We ran HSE06 hybrid DFT on tetragonal SbVO4 (I41md) and found that its theoretical ε(lowest unoccupied) − ε(highest occupied) is 1.700 eV and its maximum atom-resolved spin moment is 1.642 Bohr magnetons.
We ran GGA-PBEsol on a neutral As vacancy (V_As) (next to 4 Ga) in trigonal ordered In0.25Ga0.75P0.5As0.5 (P3m1) (32-atom cell) and found that its theoretical ε(lowest unoccupied) − ε(highest occupied) is 0.000 eV.
We ran HSE06 hybrid DFT on orthorhombic ordered HgS0.25Se0.5Te0.25 (Pmm2) and found that its theoretical ε(lowest unoccupied) − ε(highest occupied) is 0.000 eV.
When a sheet of HfTaS2Se2 is calculated with HSE06 hybrid DFT (remark: doubtful: a missing or small moment may come from starting with too little spin, or none), the theoretical ε(lowest unoccupied) − ε(highest occupied) is 0.000 eV.
When tetragonal Ga3As2Sb (P-4m2) is calculated with SCAN, the theoretical ε(lowest unoccupied) − ε(highest occupied) is 0.103 eV.
We ran DFT-LDA on a Sn-on-As substitution (Sn_As) (next to 1 Al and 3 Ga) in trigonal InGaAlAs3 (P3m1) (1 in 12) and found that its theoretical ε(lowest unoccupied) − ε(highest occupied) is 0.000 eV.
When Cu substituting for Co in Mn2CoAl (F-43m) (12.5% Cu) is calculated with HSE06 hybrid DFT, the theoretical ε(lowest unoccupied) − ε(highest occupied) is 0.000 eV, the total spin magnetic moment of the cell is 66 Bohr magnetons and the maximum atom-resolved spin moment is 3.832 Bohr magnetons.
When a sheet of CoTeS is calculated with HSE06 hybrid DFT, the theoretical ε(lowest unoccupied) − ε(highest occupied) is 0.000 eV.
We ran r²SCAN+D3(BJ)-ATM on Si substituting for P (3-fold site) in Ca3Cu2Zn2P4 (P-3m1) (1 in 12) and found that its theoretical ε(lowest unoccupied) − ε(highest occupied) is 0.000 eV.
We ran DD-r²SCANH on a Cu-on-Pb substitution (Cu_Pb) in rhombohedral BaPb2C2O6F2 (R-3m) (1 in 8) and found that its theoretical ε(lowest unoccupied) − ε(highest occupied) is 4.916 eV, its total spin magnetic moment of the cell is 1 Bohr magnetons and its maximum atom-resolved spin moment is 0.820 Bohr magnetons.
When Bi substituting for Sn in Cd2Sn2P3Sb (C2) (1 in 8) is calculated with HSE06 hybrid DFT, the theoretical ε(lowest unoccupied) − ε(highest occupied) is 0.000 eV.
We ran HSE06 hybrid DFT on monoclinic Ga6NPAs4 (Cm) and found that its theoretical ε(lowest unoccupied) − ε(highest occupied) is 0.106 eV.
We ran GGA-PBEsol on orthorhombic In5GaP4Sb2 (C222) (remark: doubtful: it relaxed to a cell whose proportions differ from the given one's by over 8%) and found that its theoretical ε(lowest unoccupied) − ε(highest occupied) is 0.000 eV.
We ran r2SCAN meta-GGA on an As-on-Sn substitution (As_Sn) in tetragonal CaMgSn (P4/nmm) (1 in 8) and found that its theoretical ε(lowest unoccupied) − ε(highest occupied) is 0.000 eV.
When a Lu-on-Ba substitution (Lu_Ba) in triclinic Ba2LaRuO6 (P-1) (25% Lu) is calculated with HSE06 hybrid DFT (remark: not the ground state), the theoretical ε(lowest unoccupied) − ε(highest occupied) is 1.312 eV and the total spin magnetic moment of the cell is 5 Bohr magnetons.
When a neutral Ga antisite on the As site (Ga_As) (site 5 of 6) in trigonal Ga3Al2BAs6 (P3m1) (48-atom cell) is calculated with DFT-LDA, the theoretical ε(lowest unoccupied) − ε(highest occupied) is 0.000 eV.